Calculated properties

- Ge₂Pd (Pnnm, no. 58): r2SCAN formation energy from the elements -0.2 eV/atom
- Ba3FeTa2O9 (P-3m1): r2SCAN formation energy from the elements -3.1 eV/atom
- MoN₂Pr (Pnma, no. 62): r2SCAN formation energy from the elements -1.1 eV/atom
- Ga₄O₁₁Y₄ (P1, no. 1): r2SCAN+rVV10 formation energy from the elements -2.9 eV/atom
- In₂Li₂S₆Si (Cc, no. 9): r2SCAN formation energy from the elements -1.0 eV/atom
- AgGaTe2 (Ibam): r2SCAN+rVV10 formation energy from the elements -0.3 eV/atom; vs expt.: AgGaTe2 (I-42d): formation enthalpy = -140.2 kJ/mol, or -0.3633 eV/atom
- B₂Pa₃Ru₉ (P3̄m1, no. 164): r2SCAN formation energy from the elements -0.6 eV/atom
- LiLu4Ge4 (Pnma): r2SCAN formation energy from the elements -0.9 eV/atom